Computed values

Compound & System & Theory & Remark & Result \\
\hline
reaction [Fe(C$_6$H$_5$N$_3$)(H$_2$O)$_5$]³⁺ ⇌ [Fe(C$_6$H$_5$N$_3$)(OH)(H$_2$O)$_4$]²⁺ + H⁺ in aqueous solution & ligand, in any protonation state: benzotriazole & PBE0-D3(BJ)/SMD//B3LYP-D4 with no outer waters and a literature proton hydration energy & the same calculation in ωB97M-V/SMD missed its lab check; the method's mean absolute error on like measurements is 4.1 log units & pKa at 25 °C -5.8 \\
ionization equilibrium [Co(C$_4$H$_5$O$_6$)(H$_2$O)$_4$]⁺ ⇌ H⁺ + [Co(C$_4$H$_4$O$_6$)(H$_2$O)$_3$] + H$_2$O in aqueous media & ligand, in any protonation state: L-tartrate & PBE0-D3(BJ)/SMD//B3LYP-D4 with 12 explicit outer waters & the same calculation in ωB97M-V/SMD missed its lab check; the method's mean absolute error on like measurements is 2.2 log units & pKa at 25 °C 0.5 \\
aqueous speciation reaction [PbCl$_2$(H$_2$O)] + H$_2$O = [PbCl$_2$(OH)(H$_2$O)]^- + H^+ & - & PBE0-D3(BJ)/SMD//B3LYP-D4 with 12 explicit outer waters & the same calculation in ωB97M-V/SMD missed its lab check; the method's mean absolute error on like measurements is 2.2 log units & pKa at 25 °C 7.5 \\
acid ionization [InCl$_3$(H$_2$O)$_3$](aq) ⇌ H⁺(aq) + [InCl$_3$(OH)(H$_2$O)$_2$]⁻(aq) & - & ωB97M-V/C-PCM//B3LYP-D4 with no outer waters and a literature proton hydration energy & the same calculation in ωB97M-V/SMD missed its lab check & pKa at 25 °C 3.2 \\
aqueous speciation reaction [AsCl$_2$(OH)] + H$_2$O = [AsCl$_2$(OH)$_2$]^- + H^+ & - & PBE0-D3(BJ)/SMD//B3LYP-D4 with no outer waters and a literature proton hydration energy & the same calculation in ωB97M-V/SMD missed its lab check; the method's mean absolute error on like measurements is 4.1 log units & pKa at 25 °C 3.2 \\
the aqueous equilibrium [Si(H3SiO4)2(OH)2] ⇌ [Si(H2SiO4)(H3SiO4)(OH)2]⁻ + H⁺ & ligand, in any protonation state: silicate & ωB97M-V/SMD//B3LYP-D4 with no outer waters and a literature proton hydration energy & this method missed its lab check; the method's mean absolute error on like measurements is 4.1 log units & pKa at 25 °C 6.3; standard Gibbs energy of reaction at 25 °C 36.0 kJ/mol \\
acid ionization [ZrF(OH)$_3$(H$_2$O)$_2$](aq) ⇌ H⁺(aq) + [ZrF(OH)$_4$(H$_2$O)]⁻(aq) & - & PBE0-D3(BJ)/SMD//B3LYP-D4 with no outer waters and a literature proton hydration energy & the same calculation in ωB97M-V/SMD missed its lab check; the method's mean absolute error on like measurements is 4.1 log units & pKa at 25 °C 10.5 \\
the aqueous equilibrium [Pb(OH)2(H2O)2] ⇌ [Pb(OH)3]⁻ + H2O + H⁺ & - & ωB97M-V/SMD//B3LYP-D4 with 12 explicit outer waters plus a DLPNO-CCSD(T) correction found without them & the same calculation in ωB97M-V/SMD missed its lab check; the method's mean absolute error on like measurements is 1.9 log units & pKa at 25 °C 11.9 \\
the aqueous equilibrium [Zn(HO2)(H2O)5]⁺ ⇌ [Zn(HO2)(OH)(H2O)3] + H2O + H⁺ & ligand, in any protonation state: peroxide & ωB97M-V/SMD//B3LYP-D4 with 12 explicit outer waters & this method missed its lab check; the method's mean absolute error on like measurements is 1.6 log units & pKa at 25 °C 9.3; standard Gibbs energy of reaction at 25 °C 53.2 kJ/mol \\
dissociation of [Ni(CH$_2$N$_5$)(H$_2$O)$_5$]⁺ into [Ni(CH$_2$N$_5$)(OH)(H$_2$O)$_4$] and H⁺ in aqueous solution & ligand, in any protonation state: 5-aminotetrazolate & PBE0-D3(BJ)/SMD//B3LYP-D4 with 12 explicit outer waters & the same calculation in ωB97M-V/SMD missed its lab check; the method's mean absolute error on like measurements is 2.2 log units & pKa at 25 °C 8.0 \\
the aqueous equilibrium [CoF3(H2O)3] ⇌ [CoF3(OH)(H2O)2]⁻ + H⁺ & - & ωB97M-V/C-PCM//B3LYP-D4 with no outer waters and a literature proton hydration energy & the same calculation in ωB97M-V/SMD missed its lab check; a species may have a lower form & pKa at 25 °C 5.7 \\
dissociation of C$_2$H$_5$NO$_2$ into H⁺ and C$_2$H$_4$NO$_2$⁻ in aqueous solution & ligand, in any protonation state: acetohydroxamate & PBE0-D3(BJ)/SMD//B3LYP-D4 with no outer waters and a literature proton hydration energy & the same calculation in ωB97M-V/SMD missed its lab check; the method's mean absolute error on like measurements is 3.8 log units & pKa at 25 °C 15.7 \\
[Pb(NH$_3$)$_2$(H$_2$O)$_2$]²⁺(aq) ⇌ [Pb(NH$_3$)$_2$(OH)(H$_2$O)]⁺(aq) + H⁺(aq) & - & LC-ωPBE-D3(BJ)/SMD//B3LYP-D4 with no outer waters and a literature proton hydration energy & the same calculation in ωB97M-V/SMD missed its lab check; the method's mean absolute error on like measurements is 4.1 log units & pKa at 25 °C 9.7 \\
ionization equilibrium [Cu(H$_3$SiO$_4$)(H$_2$O)$_5$]⁺ ⇌ H⁺ + [Cu(H$_3$SiO$_4$)(OH)(H$_2$O)$_3$] + H$_2$O in aqueous media & ligand, in any protonation state: silicate & LC-ωPBE-D3(BJ)/SMD//B3LYP-D4 with no outer waters and a literature proton hydration energy & the same calculation in ωB97M-V/SMD missed its lab check; the method's mean absolute error on like measurements is 4.1 log units & pKa at 25 °C 6.5 \\
the aqueous equilibrium [Ru(C2O4)(H2O)4]⁺ ⇌ [Ru(C2O4)(OH)(H2O)3] + H⁺ & ligand, in any protonation state: oxalate & ωB97M-V/SMD//B3LYP-D4 with no outer waters and a literature proton hydration energy & this method missed its lab check; the method's mean absolute error on like measurements is 4.1 log units & pKa at 25 °C -1.9; standard Gibbs energy of reaction at 25 °C -11.0 kJ/mol \\
dissociation of [Ni(C$_3$H$_3$O$_4$)(H$_2$O)$_4$]⁺ into [Ni(C$_3$H$_2$O$_4$)(H$_2$O)$_4$] and H⁺ in aqueous solution & ligand, in any protonation state: malonate & ωB97M-V/SMD//B3LYP-D4 with no outer waters and a literature proton hydration energy & this method missed its lab check; the method's mean absolute error on like measurements is 4.1 log units & pKa at 25 °C -0.3; standard Gibbs energy of reaction at 25 °C -1.6 kJ/mol \\
[Fe(C$_3$H$_4$N$_2$)(H$_2$O)$_5$]²⁺(aq) ⇌ [Fe(C$_3$H$_4$N$_2$)(OH)(H$_2$O)$_4$]⁺(aq) + H⁺(aq) & ligand, in any protonation state: imidazole & PBE0-D3(BJ)/SMD//B3LYP-D4 with no outer waters and a literature proton hydration energy & the same calculation in ωB97M-V/SMD missed its lab check; the method's mean absolute error on like measurements is 4.1 log units & pKa at 25 °C 11.1 \\
the aqueous equilibrium [Cu(C3H4N2)(H2O)5]²⁺ ⇌ [Cu(C3H4N2)(OH)(H2O)3]⁺ + H2O + H⁺ & ligand, in any protonation state: pyrazole & ωB97M-V/C-PCM//B3LYP-D4 with no outer waters and a literature proton hydration energy & the same calculation in ωB97M-V/SMD missed its lab check & pKa at 25 °C 3.7 \\
the aqueous equilibrium [MoOF3(OH)(H2O)] ⇌ [MoO2F3(H2O)]⁻ + H⁺ & - & LC-ωPBE-D3(BJ)/SMD//B3LYP-D4 with no outer waters and a literature proton hydration energy & the same calculation in ωB97M-V/SMD missed its lab check; the method's mean absolute error on like measurements is 4.1 log units & pKa at 25 °C -6.2 \\
[Zn(NH$_2$OH)(H$_2$O)$_5$]²⁺(aq) ⇌ [Zn(NH$_2$OH)(OH)(H$_2$O)$_4$]⁺(aq) + H⁺(aq) & ligand, in any protonation state: hydroxylamine & ωB97M-V/SMD//B3LYP-D4 with no outer waters and a literature proton hydration energy & this method missed its lab check; the method's mean absolute error on like measurements is 4.1 log units; a structure keeps a stray imaginary mode & pKa at 25 °C 5.6; standard Gibbs energy of reaction at 25 °C 31.7 kJ/mol \\
[WO$_2$(OH)$_2$(H$_2$O)$_2$](aq) ⇌ [WO$_3$(OH)]⁻(aq) + 2 H$_2$O + H⁺(aq) & - & ωB97M-V/SMD//B3LYP-D4 with 12 explicit outer waters plus a DLPNO-CCSD(T) correction found without them & the same calculation in ωB97M-V/SMD missed its lab check; the method's mean absolute error on like measurements is 1.9 log units & pKa at 25 °C 4.2 \\
aqueous equilibrium C6H22N4⁴⁺ ⇌ C6H21N4³⁺ + H⁺ & ligand, in any protonation state: triethylenetetramine & PBE0-D3(BJ)/SMD//B3LYP-D4 with 12 explicit outer waters & the method's mean absolute error on like measurements is 1.6 log units & pKa at 25 °C 2.9 \\
aqueous equilibrium HCl ⇌ Cl⁻ + H⁺ & - & ωB97M-V/SMD//B3LYP-D4 with 12 explicit outer waters & the method's mean absolute error on like measurements is 1.1 log units; a species often fell apart among outer waters & pKa at 25 °C -7.3; standard Gibbs energy of reaction at 25 °C -41.5 kJ/mol \\
the aqueous equilibrium [FeF(H2O)5]²⁺ ⇌ [FeF(OH)(H2O)4]⁺ + H⁺ & - & ωB97M-V/SMD//B3LYP-D4 with 12 explicit outer waters & this method missed its lab check; the method's mean absolute error on like measurements is 1.6 log units & pKa at 25 °C 0.5; standard Gibbs energy of reaction at 25 °C 3.1 kJ/mol \\